{"compound": "oxidation of the Ge–Si bond in GeH(OH)2-SiH3 (a cluster model of SiGe) by aqueous H2O2 in the presence of NH3", "system": "microsolvated by 3 additional waters, 1 M etchant with its components preassociated, oxidation via a stepwise route", "method": "ωB97M-V/SMD//B3LYP-D4", "remark": "this method missed its lab check; the change with temperature is unreliable; ωB97M-V's barriers for Ge and SiGe are far above those from measured etch rates", "ΔG‡ at 80 °C (maximum rise in G from the reactants or any prior minimum) [kJ/mol]": 64.2, "log10 k (Eyring, per bond, k in s⁻¹, 80 °C, 1 M preassociated etchant)": 3.4}
{"compound": "bond scission of adsorbed SiBr2N(CH3)2 that gives N(CH3)2* and SiBr2* on the Si-terminated (110) surface of Mo5Si3", "method": "rev-vdW-DF2", "remark": "not checked against measurements", "ΔE of reaction with adsorbates at infinite separation [eV]": -0.59}
{"compound": "Si", "system": "complex of S at a substitutional site and interstitial Ni, charge +1, spin 1/2, about C1 symmetry, nucleus: Si with 4 Si at 2.35 to 2.36 Å, 4.64 Å from the atom with the most spin", "method": "HSE", "remark": "the isotropic part lacks core polarization", "isotropic ²⁹Si hyperfine parameter A_iso [MHz]": -36.5, "anisotropic part b of the silicon-29 hyperfine interaction (where A∥ = a + 2b) [MHz]": -2.66}
{"compound": "Hf", "space_group": "P63/mmc, no. 194", "system": "Ti at a substitutional site", "method": "RPBE on r2SCAN geometries", "remark": "not checked against measurements", "heat of solution of Ti from bulk titanium [eV]": 0.14}
{"compound": "reaction WH2Cp2* → WHCp2* + H* on W(110)", "method": "RPBE//rev-vdW-DF2", "remark": "it probably has a faster way to split", "E_TS relative to the gas-phase reactant [eV]": -2.59}
{"compound": "reconstructed OH-terminated amorphous InGaZnO4 surface with 3.4 HF/nm² added", "system": "recoil ejection of ZnF from the surface, outward normal recoil on the ZnF moiety as a whole, bridging ligands shared with neighbours included, surface coordination 3 Zn-O/1 F-Zn, Zn 1.29 Å down from the highest atom, 1.16 nm² surface cell, 0 K", "method": "r2SCAN molecular dynamics", "remark": "not checked against measurements; may be off, as the trajectory didn't conserve energy well; a learned potential made the glass", "residual outward E_trans of escaped ZnF(OH) (est., E_recoil = 8.927 eV) [eV]": 0.30}
{"compound": "surface step SiClN(C(CH3)(NCH(CH3)2))(CH(CH3)2)* → SiCl* + iPr-amd* on Ni/Si-terminated NiSi (010) (cell setting b < a < c)", "system": "iPr-amd: N,N'-diisopropylacetamidinate", "method": "rev-vdW-DF2", "remark": "not checked against measurements", "ΔE of reaction with adsorbates at infinite separation [eV]": -0.77}
{"compound": "beta-Si3N4", "system": "C substitutional on Si, total magnetization (μB): 1 for q = +1, 0 for q = 0", "method": "r²SCAN", "remark": "one charge would lose its carrier to a band; such values missed their lab check", "energy released on relaxing charge state 0 from the equilibrium geometry of charge state +1 to its own [eV]": 1.48}
{"compound": "gaseous AsH(OiPr)2", "system": "name: diisopropoxyarsine", "method": "ωB97X-D3(BJ)", "Hirshfeld charge q(As) [e]": 0.33, "charge from Hirshfeld population analysis on the lone H bound to the central As [e]": -0.03, "Hirshfeld charge on each isopropoxo ligand [e]": -0.15}
{"compound": "a shorted capacitor of polar (Pca21) HfO2 (111) between Ru(0001) electrodes", "system": "6 cation planes thick, hcp Ru strained to fit the film, abrupt single-domain model, polarization counted from cubic fluorite, with 1/2 O removed for each outermost cation at its top interface", "method": "PBEsol with a finer k-mesh on r2SCAN+rVV10 geometries", "remark": "not checked against measurements", "excess energy of the P↑ state over the P↓ state [J/m2]": -0.10}
{"compound": "rutile SnO2", "space_group": "P42/mnm", "system": "N on O's site next to Zn on Sn's site, charge +2, spin 1/2, about C1 symmetry, nucleus: Sn with 6 O at 2.03 to 2.30 Å, 3.34 Å from the atom with the most spin", "method": "PBEsol on HSE06 geometries", "Voronoi spin population of the atom [electrons]": 0.004}
{"compound": "trimethylsilylated α-cristobalite SiO2(101) (2.4 OSiMe3/nm², 2.4 OH/nm²)", "system": "surface Si atom (bonded to O and 2 C, and to Si of the adsorbate; 1.4 Å below the adsorbate-free surface's top heavy atom) beside reacted SiH2 (turned into CH5Si (with CH3 from the slab, on Si)), coverage 0.61 × 10¹⁴ cm⁻²", "method": "PBEsol ΔSCF on r2SCAN+rVV10 geometries", "remark": "its lab check passed, but had no case like this; one of several forms of this termination; other products may be lower", "binding energy E_b of the silicon 2p3/2 level with respect to the vacuum level of the surface without adsorbates (calibrated to one measured line) [eV]": 105.45, "Si 2p3/2 core-level shift with respect to the substrate line [eV]": -2.14}
{"compound": "polar orthorhombic (Pca21) HfO2 with Sc on 6.25% of the cation sites and compensating vacancies on 1.56% of the O sites", "system": "(001) film, -2% biaxial strain, Hf30Sc2O63 SQS cell, homogeneous polarization switching via Pbcm with O crossing the cation planes", "method": "GGA-PBEsol", "remark": "not checked against measurements", "transition-state energy for polarization switching, relative to the initial polar state [meV per formula unit]": 142.6, "energy difference between the reversed and initial states at fixed dopant positions [meV per formula unit]": 1.7, "½ΔP on switching, c-axis component [μC cm⁻²]": 66.5}
{"compound": "Si4O5N2 with an amorphous structure", "system": "reaction Si-N + HCl → Si-Cl + H-N of one molecule with one Si-N bond, lowest located in a site search for this bond type", "method": "r2SCAN on r2SCAN+rVV10 geometries", "remark": "the same calculation in r2SCAN+rVV10 missed its lab check on reaction energies; a learned potential made the glass", "Δ_rE relative to the infinitely separated molecule and glass, negative if exoergic [eV]": -1.38}
{"compound": "Ti", "space_group": "P63/mmc", "system": "free-standing 0.93 nm thick (0001) film, 4 atomic layers", "method": "r²SCAN", "remark": "this method missed its lab check on elements' work functions; the relaxation wasn't fully converged; magnetic here, unlike the bulk, perhaps spuriously", "work function [eV]": 3.97}
{"compound": "ZnTe (F-43m) at a substitutional Br doping level of 2.8×10²⁰ cm⁻³ (Te-site dopant fraction x = 1.56%)", "system": "neutral dopants in a periodic supercell, lattice constants fixed at the undoped r2SCAN+rVV10 values, without SOC", "method": "r²SCAN", "remark": "the same calculation in HSE06 missed its lab check; the Fermi level is uncertain; the sampled k-points may miss some valleys", "Fermi energy E_F above the valence-band maximum (VBM) [eV]": 2.335, "optical band gap widening [eV]": 0.523}
{"compound": "hydrolytic cleavage of the indium–arsenic bond of the InAs model compound InCl2(H2O)-AsH2 by H2O in an aqueous medium", "system": "3 extra explicit H2O, pure water, hydrolysis reaction", "method": "ωB97M-V/SMD//B3LYP-D4", "remark": "this method missed its lab check; includes the metal's uptake of water; the metal may hold too few waters", "free energy of the product complex with respect to the isolated reactants at 25 °C [kJ/mol]": 41.2}
{"compound": "Pt2Al3", "space_group": "P-3m1, no. 164", "system": "freestanding 2.99 nm thick membrane with (10-10) surface orientation, made, 25-atomic-layer slab with two Al-terminated surfaces", "method": "r²SCAN", "remark": "this method missed its lab check on elements' work functions", "work function [eV]": 3.95}
{"compound": "interstitial H in amorphous Ga-Zn oxide (Ga:Zn = 2:1)", "system": "168-atom sample no. 7", "method": "HISS", "remark": "a learned potential made the glass; the activation energy is too high, to judge by measurements", "effective long-range hopping barrier with the deepest site as energy zero, charge +1 [eV]": 1.24}
{"compound": "Cl-substituted GaN (P63mc, N-site dopant fraction 2.78%, dopant concentration 1.2×10²¹ cm⁻³)", "system": "periodic dopants in the neutral charge state, lattice vectors of the r2SCAN-relaxed undoped host, spin-orbit effects omitted", "method": "r²SCAN", "remark": "the same calculation in HSE06 missed its lab check; the Fermi level is uncertain", "Fermi energy E_F above the valence-band maximum (VBM) [eV]": 4.022, "optical band gap widening [eV]": 1.997}
{"compound": "non-polar orthorhombic (Pbcn) Hf0.5Zr0.5O2 with S on 6.25% of the anion sites", "system": "stress-free, one quasi-random Hf16Zr16O60S4 cell", "method": "r²SCAN", "remark": "not checked against measurements", "energy difference from the polar Pca2_1 phase, E − E(Pca2_1) [meV per formula unit]": -4.7}
{"compound": "clean α-Al2O3(0001) slab", "system": "surface Al atom (bonded to 3 O, and to N of the adsorbate; 0.3 Å above the adsorbate-free surface's top heavy atom) beside intact adsorbed MeNH2, coverage 0.73 × 10¹⁴ cm⁻²", "method": "HSE06 ΔSCF on r2SCAN+rVV10 geometries", "remark": "its calibration, in a metal, may not carry over", "binding energy E_b of the aluminum 2p3/2 level with respect to the vacuum level of the surface without adsorbates (calibrated to one measured line) [eV]": 78.22}
{"compound": "Al vacancy near the SiO2/Al0.25Ga0.75N interface, polar faces of Al0.25Ga0.75N", "system": "0.6 Å into the Al0.25Ga0.75N from interface 1, the metal face, (0001), of Al0.25Ga0.75N against SiO2, at a site bonded to 3 N + 1 O", "method": "HISS", "remark": "one site in one model; the defect moves or rebonds away from this site; includes a wider rearrangement of the stack; not converged with the cell's size; the same calculation in HSE06 missed its lab check", "effective correlation energy U (negative for negative-U behavior), charge state +3 [eV]": 1.08}
{"compound": "bare Al(111)", "system": "band of the umbrella of CH3 bonded to N (one mode per cell) at the reacting site before the step SiMe3* → SiMe2* + Me* (earlier: SiMe3(NMe2) dissociates at its bond to NMe2), 1.1 nm² cell", "method": "rev-vdW-DF2", "remark": "such values missed their lab check in r2SCAN+rVV10", "harm. freq. [1/cm]": 1373}
{"compound": "GaN", "space_group": "P63mc", "system": "interstitial Cu at the threading edge (a-type) dislocation, Burgers vector 1/3⟨11-20⟩, line along [0001], glide plane (1-100), core structure: 8 ring, one defect per 10.4 Å of line", "method": "dielectric-dependent r2SCAN hybrid on r2SCAN geometries", "remark": "the same calculation in r2SCAN missed its lab check in Si; the clean core has a lower form, which was corrected for; the core shifts or is rebuilt, so it depends on the defects' spacing", "E_b to the dislocation (q = +1, E_b > 0 attractive) [eV]": 4.38}
{"compound": "amorphous In-Ga-Zn oxide (In:Ga:Zn = 5:1:6)", "system": "In atom (bonded to 5 O; 3.78 Å from the defect) at an O vacancy holding one H (charge -1; as H on metal; the missing O was bonded to 4 Zn; nearest metals Zn at 1.8 Å, Zn at 1.9 Å, Zn at 2.1 Å, Zn at 2.1 Å and Ga at 3.5 Å)", "method": "HSE06 on r2SCAN geometries", "remark": "such values missed their lab check, which had only other elements; a learned potential made the glass; it may ionize in a larger cell; metals trap two of the electrons, and in HSE06 such forms are almost never as stable as charge +1", "C_Q(¹¹⁵In) [MHz]": -249}
{"compound": "(Li, F)-codoped rock-salt MgO (1 Li replacing Mg, 1 F replacing O, 16 formula units)", "system": "zero-stress geometry in I4mm, lowest-energy atomic arrangement found, axes chosen so that a_pc ≤ b_pc ≤ c_pc", "method": "PBEsol on r2SCAN+rVV10 geometries", "remark": "not checked against measurements", "⟨Z*_aa⟩ of O [e]": -1.94, "mean Born charge of oxygen in the b direction [e]": -1.93, "mean O Born charge Z* parallel to the c axis [e]": -1.93, "⟨Z*_aa⟩ of F [e]": -1.26, "mean Born charge of fluorine in the b direction [e]": -1.41, "mean F Born charge Z* parallel to the c axis [e]": -1.41}
{"compound": "GaP", "system": "complex of a S substitutional on P and a Ga vacancy, charge 0, spin 1, about C3v symmetry, nucleus: S with 3 Ga at 2.35 Å, part of the defect, 3.81 Å from the atom with the most spin", "method": "r2SCAN on HSE06 geometries", "remark": "the isotropic part lacks core polarization", "isotropic ³³S hyperfine constant [MHz]": -0.87, "b(³³S) [A∥ = a + 2b] [MHz]": -0.06}
{"compound": "first-order saddle point on the gas-phase protolysis pathway from Mo(NH2)F5 + NH3 to Mo(NH2)2F4 + HF", "system": "on the singlet potential energy surface", "method": "ωB97X-D3(BJ)", "breaking Mo–F bond length [Å]": 2.59, "Mayer bond order of the breaking Mo–F bond": 0.27, "breaking H–N bond length [Å]": 1.51, "Mayer bond order of the breaking H–N bond": 0.20, "forming Mo–N bond length [Å]": 2.06, "Mayer bond order (MBO) of the Mo–N bond being formed": 0.94}
{"compound": "Cu", "space_group": "Fm-3m", "system": "cleavage through a sheet of Bi on Cu sites in the (111) plane, 18.09 Bi per nm² or 1 per primitive cell of the plane, neutral cell, cut between atomic planes 2.06 Å apart", "method": "r²SCAN", "remark": "not checked against measurements; the guests by themselves already part the crystal", "change in the work of rigid separation from the pure host value, per bismuth atom [eV]": -0.76, "peak tensile stress in unrelaxed cleavage [GPa]": 5.35, "relative change in peak traction with respect to the pure crystal [%]": -75.9}
{"compound": "CoAl", "space_group": "Pm-3m", "system": "He trapped at a vacancy of Co", "method": "r2SCAN+rVV10 on rescaled r2SCAN geometries", "remark": "not checked against measurements; run without spin, though r2SCAN would give the crystal moments", "log₁₀(N_vac/N_host) for a trapped He fraction of 0.5 at T = 100 °C": -51.2, "log₁₀(N_vac/N_host) for a trapped He fraction of 0.5 at T = 400 °C": -28.3, "log₁₀(N_vac/N_host) for a trapped He fraction of 0.5 at T = 800 °C": -17.7}
{"compound": "PtAl2", "space_group": "Fm-3m", "system": "fluorite-type structure, in shear on (001) along [110], other stresses relaxed", "method": "GGA-PBEsol", "shear component of the Cauchy stress at an imposed shear strain of 1.4% [GPa]": 0.67, "shear component of the Cauchy stress at an imposed shear strain of 3.5% [GPa]": 1.59, "shear component of the Cauchy stress at an imposed shear strain of 7% [GPa]": 3.21}